First-principles data

- rutile TiO2 with 2 Al for Ti and 1 O vacancy in 16 formula units, lowest arrangement found, (100) film at -2% biaxial strain, space group Cm, the ideal rutile cell's axes: LDA (remark: not checked against measurements; the rutile cell can't hold a distortion that may lower it; undoped rutile TiO2 comes out much too soft; includes local shifts around the defects) mean polar displacement of Ti along a 0.037 Å, mean polar displacement of Ti along b 0.032 Å, mean polar displacement of Ti along c 0.000 Å, ionic polarization from formal charges 7.9 μC/cm²
- bare Mo(110) slab, full inhibitor layer of (dimethylamino)trimethylsilane (bound by SiMe3(NMe2) → SiC5H14N* + ½ H2), 1.54 nm² cell, 2.0 molecules per nm²: rev-vdW-DF2//r2SCAN+rVV10 (remark: r2SCAN+rVV10 missed its lab check on layers' densities and losses) mean reaction energy per molecule -1.25 eV, reaction energy of putting back the most weakly held molecule -1.08 eV
- amorphous In-Ga-Zn oxide (In:Ga:Zn = 1:1:2), O atom (bonded to 2 In, 1 Ga and 1 Zn at 1.85 to 2.30 Å), defect-free, quenched sample 1: r²SCAN (remark: such values missed their lab check; a learned potential made the glass) quadrupole coupling C_Q of ¹⁷O 2.79 MHz, field-gradient asymmetry η 0.60
- low-density amorphous InGaZnO$_4$ (5.24 g/cm³), O atom (bonded to 2 Ga and 2 Zn at 1.85 to 2.13 Å), defect-free, quenched sample 4: LAK on r2SCAN geometries (remark: such values missed their lab check; a learned potential made the glass) quadrupole coupling C_Q of ¹⁷O 3.01 MHz
- gas-phase reaction SnH3(tBu) → SnH2 + isobutane: ωB97M-V//PBE0-D3(BJ) (remark: not checked against measurements; unsure, as CCSD(T) disagrees) activation enthalpy at 298 K (one step) 230.4 kJ/mol, Gibbs energy of activation at 298 K and 1 bar (one step) 227 kJ/mol, Gibbs energy of activation at 500 K and 1 bar (one step) 225 kJ/mol, Gibbs energy of activation at 700 K and 1 bar (one step) 223 kJ/mol
- gas-phase dissociative ionization e⁻ + MoO2Cl2(OMe2) → MoO2Cl2 + Me2O⁺ + 2 e⁻: ωB97M-V//ωB97X-D3(BJ) (remark: not checked against measurements) thermochemical threshold energy at 0 K 10.22 eV
- monoclinic HfO$_2$, Hf self-interstitial, charge 0: r²SCAN (remark: such values missed their lab check, which had only other elements; the frozen core may make Hf's shifts 10 to 20% too large) initial-state Hf 4f binding-energy shift from the perfect crystal (one atom 0.0 Å from the defect's centre) -2.21 eV, initial-state Hf 4f binding-energy shift from the perfect crystal (one atom 2.6 Å from the defect's centre, the lower in value of 2 sorts there) -0.68 eV, initial-state Hf 4f binding-energy shift from the perfect crystal (one atom 2.6 Å from the defect's centre, the higher in value of 2 sorts there) -0.60 eV, initial-state Hf 4f binding-energy shift from the perfect crystal (one atom 2.8 Å from the defect's centre) -0.44 eV, initial-state Hf 4f binding-energy shift from the perfect crystal (one atom 3.0 Å from the defect's centre) 0.13 eV, initial-state Hf 4f binding-energy shift from the perfect crystal (one atom 3.2 Å from the defect's centre) -0.19 eV
- splitting of AlH$_3$(N(CH$_3$)$_3$)* into AlH$_3$* and N(CH$_3$)$_3$* on the Al/Ni termination of NiAl(110): rev-vdW-DF2 (remark: this method missed its lab check; only an estimate, as no saddle converged) activation barrier from the adsorbed reactant 0.82 eV, energy of the transition state relative to the gas-phase reactant -1.12 eV
- fluorinated wurtzite ZnO(10-10), with 11.9 F per nm², band of the antisymmetric Zn-F stretch of F bonded to two Zn (mixed with the skeletal bend at Zn bonded to two F and two O; skeletal bend at Zn bonded to four F and O; the higher in wavenumber of 2 such; 8 modes per cell), 1.3 nm² cell: r2SCAN+rVV10 (remark: not checked against measurements) infrared intensity (per cell, field normal to the surface) 3.2 km/mol
- reaction Me-amd* → CH3NC(CH3)NCH2* + H* on Co/Si-terminated CoSi(100), Me-amd: N,N'-dimethylacetamidinate: rev-vdW-DF2 (remark: not checked against measurements) reaction energy (each species adsorbed separately) 0.39 eV
- gas-phase dissociative ionization e⁻ + BMe2I → BMe2 + I⁺ + 2 e⁻: CCSD(T)//ωB97X-D3(BJ) (remark: not checked against measurements) thermochemical threshold energy at 0 K 13.91 eV
- amorphous In-Ga-Zn oxide (In:Ga:Zn = 1:3:6), In atom (bonded to 6 O; to 5 O without the defect; 3.91 Å from the defect) at interstitial H (charge -1; as a hydroxyl; nearest metals Zn at 2.4 Å, Ga at 2.4 Å, Zn at 2.6 Å, Ga at 2.9 Å and Zn at 3.2 Å): HSE06 on r2SCAN geometries (remark: such values missed their lab check, which had only other elements; a learned potential made the glass; it may ionize in a larger cell; metals trap two of the electrons, and in HSE06 such forms are almost never as stable as charge +1) quadrupole coupling C_Q of ¹¹⁵In -387 MHz
- bare Cu(111) versus methylated amorphous SiO2 (a model of SiOCH), with 2.8 Si-CH3 and 1.4 OH per nm², initial uptake of SiH2I2 after the inhibitor butanethiol (100 Pa; a layer with a one-molecule gap in each cell wherever it stays), precursor at 10 Pa: transition-state theory on r2SCAN+rVV10 (no better than guessing on published processes) (remark: this method missed its lab check on sticking probabilities; first steps on ideal surfaces, not a film's selectivity; one patch of a glass that a learned potential made; the limits are for a further step that takes 1 s or no time; the slab may have a lower form; this approach missed its lab check on selectivity) lower limit of log10 of the uptake rate on Cu(111) over that on SiOCH (250 °C) -2.0, upper limit of log10 of the uptake rate on Cu(111) over that on SiOCH (250 °C) 9.4
- aqueous Ga-N scission with the HF/H$_3$O⁺ pair as the etchant (Ga(OH)$_2$(H$_2$O)-NHGa(OH)$_2$(H$_2$O) cluster for GaN), 3 further explicit waters, etchant at 1 mol/L, its parts already together, a path on which the metal first binds the new group: ωB97M-V/C-PCM//B3LYP-D4 (remark: this method missed its lab check; the metal has fewer neighbors than in many solids, so may react far more easily than its film; the metal may hold too few waters; ωB97M-V's barriers on metals are below measured ones; forms with a further bridge, which can be much lower, were left out) Gibbs energy barrier at 25 °C (largest rise from the reactants or any minimum reached first) 81.7 kJ/mol, log10 of the Eyring rate per bond in s⁻¹ (25 °C, 1 mol/L of preassociated etchant) -1.5
- aniline adsorbed on bare AlN(10-10), coverage 1.08 per nm², intact: r2SCAN+rVV10 shortest bond from adsorbate N to surface Al 2.03 Å, shortest hydrogen bond (N-H···N, from the adsorbate's H to the acceptor) 1.97 Å, largest change in C-N bond length on adsorption 0.045 Å, largest change in N-H bond length on adsorption 0.042 Å, largest change in C-C bond length on adsorption 0.014 Å
- amorphous mixed oxide of indium, gallium and zinc in the atomic proportions 5:1:6, In atom (bonded to 5 O; 2.74 Å from the defect) at an O vacancy holding one H (charge +1; as H on metal; the missing O was bonded to 1 In, 1 Ga and 1 Zn; nearest metals Zn at 1.8 Å, Ga at 2.0 Å, In at 2.7 Å, Zn at 3.3 Å and Zn at 3.4 Å): LAK on r2SCAN geometries (remark: such values missed their lab check, which had only other elements; a learned potential made the glass) quadrupole coupling C_Q of ¹¹⁵In 239 MHz
- Si(110) surface with each topmost Si atom bonded to one H atom, etch step (*Si)(*SiH)2SiF + HF(g) → (*Si)(*SiH)SiF2 + *SiH2 (HF breaking the Si-Si chain bond), 1.25 nm² cell: HSE06-D3(BJ)//r2SCAN+rVV10 (remark: r2SCAN+rVV10 missed its lab check on barriers) activation barrier (from the adsorbed state) 2.03 eV, transition-state energy (relative to the separated reactants) 1.76 eV, reverse barrier 1.99 eV
- an O vacancy with added N near the interface of amorphous Al2O3 on amorphous In3GaZn2O8, 0.4 Å into the amorphous Al2O3 from interface 2: HISS (remark: one site in one model; includes a wider rearrangement of the stack; not checked against measurements) binding energy (positive if bound) relative to a free N atom (charge +1 before and after) 4.12 eV, binding energy (positive if bound) relative to a free N atom (charge 0 before and after) 4.28 eV
- the gas-phase dissociation Ru(CO)3(N2) → Ru(CO)2(N2) + CO: CCSD(T)//ωB97X-D3(BJ) (remark: not checked against measurements; some of this molecule's thresholds have a large triples correction) bond dissociation energy at 0 K 1.62 eV
- substrate-free ZrO$_2$ film 8 cation layers thick, cut parallel to the (110) plane of the monoclinic P21/c crystal, with 1 HF taken up on each face per 39 Å² cell: r2SCAN+rVV10 (remark: not checked against measurements) mean bond length of F bound to 1 cation (at the surface) 1.94 Å, mean Bader charge of F bound to 1 cation (at the surface) -0.73 e, mean bond length of O bound to 3 cations (at the surface) 2.10 Å, mean Bader charge of O bound to 3 cations (at the surface) -1.30 e, mean bond length of OH bound to 2 cations (at the surface) 2.17 Å, mean Bader charge of OH bound to 2 cations (at the surface) -0.69 e
- neutral La atom interacting with a neutral Hg atom in vacuum, lowest electronic state found, the interaction energy over the bare nuclei's repulsion: scalar-relativistic r2SCAN (remark: not checked against measurements) screening function (0.9 Å apart) 0.00784, screening function (1 Å apart) 0.00546, screening function (1.1 Å apart) 0.00381
- neutral Ti atom interacting with a neutral Cr atom in vacuum, lowest electronic state found, positive if the Cr end is positive: scalar-relativistic r2SCAN dipole moment (1.8 Å apart) -0.33 D
- 4H-SiC(0001) surface functionalized with one OH at each top-layer Si site, I atom (bonded to Hf; one of 4 alike) of intact adsorbed HfI4, coverage 1.02 per nm²: HSE06 ΔSCF on r2SCAN+rVV10 geometries (remark: its lab check passed, but had no case like this; an idealized termination) core-level I 3d5/2 binding energy (from the vacuum level of the adsorbate-free surface, calibrated to one measured line) 623.21 eV
- (1 1 -2 10)[1-100] STGB in hcp Ru: GGA-PBEsol (remark: not checked against measurements) work of separation 4.77 J/m²